| formula | space group | functional | result |
|---|---|---|---|
| Y6FeSi2S14 | P3 | r2SCAN and HSE06 | maximum longitudinal piezoelectric coefficient e_33* 1.98 C/m²; maximum longitudinal piezoelectric coefficient d_33* 60.4 pC/N; largest shear component of the piezoelectric strain tensor 66.4 pC/N; abs(d_h) 12.1 pC/N; maximum longitudinal g coefficient 190 mV m/N; max. thickness-mode k² 22.1 % |
| Zn4MnTe4Se | I-4 | r2SCAN+rVV10 and PBEsol+U | maximum longitudinal piezoelectric coefficient e_33* 0.04 C/m²; maximum longitudinal piezoelectric coefficient d_33* 0.7 pC/N; largest shear component of the piezoelectric strain tensor 1.2 pC/N; abs(d_h) 0.0 pC/N; maximum longitudinal g coefficient 7.2 mV m/N; max. thickness-mode k² 0.0 % |
| CuNi2TeO6 | P1 | r2SCAN+U and HSE06 | maximum longitudinal piezoelectric coefficient e_33* 0.68 C/m²; maximum longitudinal piezoelectric coefficient d_33* 5.8 pC/N; largest shear component of the piezoelectric strain tensor 12.0 pC/N; abs(d_h) 1.0 pC/N; maximum longitudinal g coefficient 54.9 mV m/N; max. thickness-mode k² 1.6 % |
| rubidium calcium carbonate fluoride (RbCa(CO3)F) | P-62m | r²SCAN | maximum longitudinal piezoelectric coefficient e_33* 0.07 C/m²; maximum longitudinal piezoelectric coefficient d_33* 1.1 pC/N; largest shear component of the piezoelectric strain tensor 2.2 pC/N; abs(d_h) 0.0 pC/N; maximum longitudinal g coefficient 15.0 mV m/N; max. thickness-mode k² 0.1 % |
| La5InS8 | I-4 | r²SCAN | maximum longitudinal piezoelectric coefficient e_33* 0.72 C/m²; maximum longitudinal piezoelectric coefficient d_33* 14.0 pC/N; largest shear component of the piezoelectric strain tensor 28.1 pC/N; abs(d_h) 0.0 pC/N; maximum longitudinal g coefficient 51.2 mV m/N; max. thickness-mode k² 1.9 % |
| MgMnTe2 | P-4m2 | r2SCAN+rVV10 and PBEsol+U | maximum longitudinal piezoelectric coefficient e_33* 0.12 C/m²; maximum longitudinal piezoelectric coefficient d_33* 3.4 pC/N; largest shear component of the piezoelectric strain tensor 6.5 pC/N; abs(d_h) 0.0 pC/N; maximum longitudinal g coefficient 46.1 mV m/N; max. thickness-mode k² 0.3 % |
| Mg3ZnO4 | Cm | r²SCAN | maximum longitudinal piezoelectric coefficient e_33* 1.70 C/m²; maximum longitudinal piezoelectric coefficient d_33* 23.3 pC/N; largest shear component of the piezoelectric strain tensor 27.2 pC/N; abs(d_h) 4.2 pC/N; maximum longitudinal g coefficient 201 mV m/N; max. thickness-mode k² 22.6 % |
| KVO2(SO4) | P212121 | r²SCAN | maximum longitudinal piezoelectric coefficient e_33* 0.09 C/m²; maximum longitudinal piezoelectric coefficient d_33* 2.5 pC/N; largest shear component of the piezoelectric strain tensor 5.0 pC/N; abs(d_h) 0.0 pC/N; maximum longitudinal g coefficient 29.2 mV m/N; max. thickness-mode k² 0.2 % |
| Al2Te2Se | Imm2 | r2SCAN+rVV10 and r2SCAN | maximum longitudinal piezoelectric coefficient e_33* 0.23 C/m²; maximum longitudinal piezoelectric coefficient d_33* 4.5 pC/N; largest shear component of the piezoelectric strain tensor 10.6 pC/N; abs(d_h) 2.6 pC/N; maximum longitudinal g coefficient 61.2 mV m/N; max. thickness-mode k² 1.0 % |
| stannite-type Cu2FeGeSe4 | - | r2SCAN and PBEsol+U | maximum longitudinal piezoelectric coefficient e_33* 0.10 C/m²; maximum longitudinal piezoelectric coefficient d_33* 1.4 pC/N; largest shear component of the piezoelectric strain tensor 3.5 pC/N; abs(d_h) 0.0 pC/N; maximum longitudinal g coefficient 9.9 mV m/N; max. thickness-mode k² 0.1 % |
| Mg2InSbO6 | R3 | r²SCAN | maximum longitudinal piezoelectric coefficient e_33* 0.41 C/m²; maximum longitudinal piezoelectric coefficient d_33* 1.7 pC/N; largest shear component of the piezoelectric strain tensor 3.6 pC/N; abs(d_h) 2.0 pC/N; maximum longitudinal g coefficient 19.7 mV m/N; max. thickness-mode k² 0.6 % |
| demartinite (potassium silicofluoride) | - | r²SCAN | maximum longitudinal piezoelectric coefficient e_33* 0.04 C/m²; maximum longitudinal piezoelectric coefficient d_33* 0.6 pC/N; largest shear component of the piezoelectric strain tensor 1.6 pC/N; abs(d_h) 1.9 pC/N; maximum longitudinal g coefficient 12.3 mV m/N; max. thickness-mode k² 0.1 % |
| SrCaNiWO6 | Pc | r2SCAN+U and HSE06 | maximum longitudinal piezoelectric coefficient e_33* 0.37 C/m²; maximum longitudinal piezoelectric coefficient d_33* 2.3 pC/N; largest shear component of the piezoelectric strain tensor 3.5 pC/N; abs(d_h) 0.4 pC/N; maximum longitudinal g coefficient 14.5 mV m/N; max. thickness-mode k² 0.3 % |
| BiIrSe | P213 | r²SCAN | maximum longitudinal piezoelectric coefficient e_33* 0.11 C/m²; maximum longitudinal piezoelectric coefficient d_33* 0.8 pC/N; largest shear component of the piezoelectric strain tensor 1.4 pC/N; abs(d_h) 0.0 pC/N; maximum longitudinal g coefficient 3.4 mV m/N; max. thickness-mode k² 0.0 % |
| beta-boric oxide | Cmc21 | r²SCAN | maximum longitudinal piezoelectric coefficient e_33* 0.75 C/m²; maximum longitudinal piezoelectric coefficient d_33* 2.1 pC/N; largest shear component of the piezoelectric strain tensor 4.3 pC/N; abs(d_h) 0.4 pC/N; maximum longitudinal g coefficient 36.1 mV m/N; max. thickness-mode k² 2.5 % |
| VMo3Se8 | P-6m2 | PBEsol+U | maximum longitudinal piezoelectric coefficient e_33* 0.17 C/m²; maximum longitudinal piezoelectric coefficient d_33* 1.4 pC/N; largest shear component of the piezoelectric strain tensor 2.9 pC/N; abs(d_h) 0.0 pC/N; maximum longitudinal g coefficient 7.4 mV m/N; max. thickness-mode k² 0.1 % |
| ZnMnWO6 | P42nm | r2SCAN+U and HSE06 | maximum longitudinal piezoelectric coefficient e_33* 0.81 C/m²; maximum longitudinal piezoelectric coefficient d_33* 3.1 pC/N; largest shear component of the piezoelectric strain tensor 6.7 pC/N; abs(d_h) 2.7 pC/N; maximum longitudinal g coefficient 12.8 mV m/N; max. thickness-mode k² 0.8 % |
| BaSr2Y6O12 | P-6 | r²SCAN | maximum longitudinal piezoelectric coefficient e_33* 0.22 C/m²; maximum longitudinal piezoelectric coefficient d_33* 1.9 pC/N; largest shear component of the piezoelectric strain tensor 3.8 pC/N; abs(d_h) 0.0 pC/N; maximum longitudinal g coefficient 9.0 mV m/N; max. thickness-mode k² 0.1 % |
| Ba3NbO6 | P1 | r2SCAN and HSE06 | maximum longitudinal piezoelectric coefficient e_33* 1.04 C/m²; maximum longitudinal piezoelectric coefficient d_33* 13.9 pC/N; largest shear component of the piezoelectric strain tensor 37.2 pC/N; abs(d_h) 4.5 pC/N; maximum longitudinal g coefficient 63.4 mV m/N; max. thickness-mode k² 3.5 % |
| Ta2Ir2InSb | I-42d | r²SCAN | maximum longitudinal piezoelectric coefficient e_33* 0.92 C/m²; maximum longitudinal piezoelectric coefficient d_33* 5.4 pC/N; largest shear component of the piezoelectric strain tensor 9.5 pC/N; abs(d_h) 0.0 pC/N; maximum longitudinal g coefficient 22.9 mV m/N; max. thickness-mode k² 1.2 % |
| thallium pentasulfide (Tl2S5) | P212121 | r2SCAN+rVV10 and r2SCAN | maximum longitudinal piezoelectric coefficient e_33* 0.03 C/m²; abs(d_h) 0.0 pC/N; max. thickness-mode k² 0.0 %; maximum TSM electromechanical coupling k² 0.4 %; maximum effective transverse piezoelectric coefficient e_31,f 0.17 C/m²; maximum piezoelectric energy-harvesting figure of merit (FOM) 0.2 GPa |
| Mn2VO3(PO4) | Cm | r2SCAN+U and HSE06 | maximum longitudinal piezoelectric coefficient e_33* 2.22 C/m²; maximum longitudinal piezoelectric coefficient d_33* 61.1 pC/N; largest shear component of the piezoelectric strain tensor 77.8 pC/N; abs(d_h) 26.9 pC/N; maximum longitudinal g coefficient 247 mV m/N; max. thickness-mode k² 32.6 % |
| PdSi3P4 | I-42m | r²SCAN | maximum longitudinal piezoelectric coefficient e_33* 0.84 C/m²; maximum longitudinal piezoelectric coefficient d_33* 5.9 pC/N; largest shear component of the piezoelectric strain tensor 11.3 pC/N; abs(d_h) 0.0 pC/N; maximum longitudinal g coefficient 31.6 mV m/N; max. thickness-mode k² 1.9 % |
| Rb6HgSe4 | P63mc | r2SCAN+rVV10 and r2SCAN | maximum longitudinal piezoelectric coefficient e_33* 0.41 C/m²; maximum longitudinal piezoelectric coefficient d_33* 42.6 pC/N; largest shear component of the piezoelectric strain tensor 44.9 pC/N; abs(d_h) 12.7 pC/N; maximum longitudinal g coefficient 467 mV m/N; max. thickness-mode k² 10.6 % |
| K2Se2 | P-62m | r2SCAN+rVV10 and r2SCAN | maximum longitudinal piezoelectric coefficient e_33* 0.03 C/m²; maximum longitudinal piezoelectric coefficient d_33* 1.9 pC/N; largest shear component of the piezoelectric strain tensor 3.7 pC/N; abs(d_h) 0.0 pC/N; maximum longitudinal g coefficient 45.1 mV m/N; max. thickness-mode k² 0.1 % |
| GaIrS | Pmn21 | r²SCAN | maximum longitudinal piezoelectric coefficient e_33* 0.43 C/m²; maximum longitudinal piezoelectric coefficient d_33* 1.4 pC/N; largest shear component of the piezoelectric strain tensor 2.5 pC/N; abs(d_h) 1.9 pC/N; maximum longitudinal g coefficient 6.7 mV m/N; max. thickness-mode k² 0.3 % |
| ordered In0.75Al0.25Sb | P-43m | r2SCAN+rVV10 and r2SCAN | maximum longitudinal piezoelectric coefficient e_33* 0.12 C/m²; maximum longitudinal piezoelectric coefficient d_33* 1.9 pC/N; largest shear component of the piezoelectric strain tensor 3.3 pC/N; abs(d_h) 0.0 pC/N; maximum longitudinal g coefficient 13.9 mV m/N; max. thickness-mode k² 0.1 % |
| BaCu2HfS4 | I222 | r²SCAN | maximum longitudinal piezoelectric coefficient e_33* 0.10 C/m²; maximum longitudinal piezoelectric coefficient d_33* 2.3 pC/N; abs(d_h) 0.0 pC/N; maximum longitudinal g coefficient 17.7 mV m/N; max. thickness-mode k² 0.3 %; maximum effective transverse piezoelectric coefficient e_31,f 0.50 C/m² |
| Ba3Fe2TiO9 | P63mc | r2SCAN+U and HSE06 | maximum longitudinal piezoelectric coefficient e_33* 1.82 C/m²; maximum longitudinal piezoelectric coefficient d_33* 6.8 pC/N; largest shear component of the piezoelectric strain tensor 5.0 pC/N; abs(d_h) 7.1 pC/N; maximum longitudinal g coefficient 21.3 mV m/N; max. thickness-mode k² 3.9 % |
| Cu6TaVTe8 | P-4m2 | r2SCAN+rVV10 and r2SCAN | maximum longitudinal piezoelectric coefficient e_33* 0.13 C/m²; maximum longitudinal piezoelectric coefficient d_33* 2.7 pC/N; largest shear component of the piezoelectric strain tensor 4.7 pC/N; abs(d_h) 0.0 pC/N; maximum longitudinal g coefficient 29.4 mV m/N; max. thickness-mode k² 0.3 % |
| BGGS (BaGa2GeS6) | P1 | r²SCAN | maximum longitudinal piezoelectric coefficient e_33* 0.70 C/m²; maximum longitudinal piezoelectric coefficient d_33* 16.6 pC/N; largest shear component of the piezoelectric strain tensor 31.7 pC/N; abs(d_h) 5.9 pC/N; maximum longitudinal g coefficient 140 mV m/N; max. thickness-mode k² 5.3 % |
| AgAuF6 | P312 | r²SCAN | maximum longitudinal piezoelectric coefficient e_33* 0.08 C/m²; maximum longitudinal piezoelectric coefficient d_33* 9.9 pC/N; largest shear component of the piezoelectric strain tensor 21.5 pC/N; abs(d_h) 0.0 pC/N; maximum longitudinal g coefficient 104 mV m/N; max. thickness-mode k² 0.1 % |